Simulation summary

PBEsol predicts that As2SSe2 [Immm] has a ΔEf of -0.06 eV per atom.